Simulation summary

Hf2CAs (P6_3/mmc) / DFT (r2SCAN) / lattice constant a: 3.448 Å / lattice constant c: 12.30 Å / density: 11.64 g/cm³ / mean distance to the nearest neighbour: 2.435 Å / shortest distance from Hf to its first shell of neighbours: 2.342 Å / longest distance from Hf to its first shell of neighbours: 2.342 Å
molybdenum zirconium titanium selenide (MoZrTiSe6) (Cm) / DFT (PBEsol) / density of states within about 0.2 eV of the Fermi level: 0.597 states/eV per atom
Cd5S3Te2 (Imm2), +1.5% biaxial strain in the (010) plane / DFT (LDA) / calculated band gap: 0.2 eV [experimental value: CdS0.6Te0.4 (alloy): optical gap 1.54 eV (film, direct allowed transition, Tauc plot)]
Mg3Sb2O8 (Cmce) / DFT (r2SCAN) / volume: 12 Å³ per atom
hafnium zirconium vanadium selenide (HfZrV2Se8) (P2/m), at 3 GPa / HSE06+D3(BJ) / largest spin moment on one atom: 1.400 μB
intermetallic MgFePd6 (P4/mmm), +2% biaxial strain in the (001) plane / MVS / density of states within about 0.2 eV of the Fermi level: 0.779 states/eV per atom / spin polarisation near the Fermi level: -30.28 % / largest spin moment on one atom: 3.487 μB
BaAu2VSe4 (I222), spins alternating (001) planes / DFT (r2SCAN) / net magnetic moment: 0.0 μB per atom
LaGaB2O6 (R-3) / DFT (PBEsol) (remark: doubtful) / hole mass (harmonic mean over directions): 3.225 m_e
Ru2As3P (Pm), -1.2% biaxial strain in the (001) plane / hybrid DFT (HSE06) / calculated band gap: 0.8 eV
cesium scandium bismuth sulfide (Cs2Sc2Bi2S) (I4/mmm) / SOGGA / density of states within about 0.2 eV of the Fermi level: 0.309 states/eV per atom
lanthanum silver sulfide (La4AgS7) (C2/m), +1.2% biaxial strain in the (010) plane / hybrid DFT (HSE06) (remark: doubtful: a missing or small moment may come from starting with too little spin, or none) / calculated band gap: 0.0 eV
C28F14S2 (P-1) / rVV10 / formation energy: -0.6 eV per atom